Task: estimate the r2SCAN result for CeO₄Sn (P4/mmm) (-1.5% equibiaxial strain in (001)).
Answer: wavenumber of the lowest-lying optical phonon at the Brillouin zone centre (negative if imaginary) -255.4 cm-1

Q: What does PET-OMat-S (machine-learned potential) give for TaNb3C2N2 (P-6m2)?
A: The wavenumber of the lowest-lying optical phonon at the Brillouin zone centre (negative if imaginary) is 95.44 cm-1.

Q: What does PBEsol give for Cu2CdSnSe3Te (Cm) (-1% biaxial strain in the (010) plane)?
A: The wavenumber of the lowest-lying optical phonon at the Brillouin zone centre (negative if imaginary) is 42.23 cm-1.

Q: What does PBEsol give for CaCoS2O8 (C2/m)?
A: The wavenumber of the lowest-lying optical phonon at the Brillouin zone centre (negative if imaginary) is -31.52 cm-1.

Task: estimate the PBEsol result for AlCl₄SeTa (C2) (at the lattice parameters of TaGaSeCl₄).
Answer: wavenumber of the lowest-lying optical phonon at the Brillouin zone centre (negative if imaginary) -77.58 cm-1

Task: estimate the PBEsol result for AsCdInS (R3m).
Answer: wavenumber of the lowest-lying optical phonon at the Brillouin zone centre (negative if imaginary) 41.01 cm-1

Q: What does MACE-MPA-0 (machine-learned potential) give for B₂LaNRh₂ (I4/mmm)?
A: The wavenumber of the lowest-lying optical phonon at the Brillouin zone centre (negative if imaginary) is 93.67 cm-1.

Q: What does r2SCAN give for PtAl5 (P-3m1) (on the lattice of NiAl5)?
A: The wavenumber of the lowest-lying optical phonon at the Brillouin zone centre (negative if imaginary) is 79.69 cm-1.

Q: What does PBEsol give for Mg5ZnS2Se2Te2 (P1)?
A: The wavenumber of the lowest-lying optical phonon at the Brillouin zone centre (negative if imaginary) is 46.44 cm-1.

Task: estimate the r2SCAN result for α-tin(II) sulfide (Pnma) (ε = -2.25% along [010], all other strain components zero).
Answer: wavenumber of the lowest-lying optical phonon at the Brillouin zone centre (negative if imaginary) 37.82 cm-1

Task: estimate the r2SCAN result for P₄SbY₅ (Immm) (sheared by +4.5% between the [010] and [001] axes).
Answer: wavenumber of the lowest-lying optical phonon at the Brillouin zone centre (negative if imaginary) 76.84 cm-1

Task: estimate the PBEsol result for AsIn₄NP₂ (Pm).
Answer: wavenumber of the lowest-lying optical phonon at the Brillouin zone centre (negative if imaginary) 42.35 cm-1